Simulation summary

| Formula | Space group | System | Functional | Remark | Result |
|---|---|---|---|---|---|
| stannite Cu2CdGeSe4 | I-42m | point defect Ga_{Ge}, on 1 of 4 sublattice sites | PET-MAD-S 1.6 (machine-learned potential) | - | substitution energy -1.02 eV |
| Y4CuSn8 | Pmm2 | point defect Lu_{Y} (site 2 of 4), on 1 of 8 sublattice sites | HSE06 | doubtful | density of states within about 0.4 eV of the Fermi level 0.296 states/eV per atom |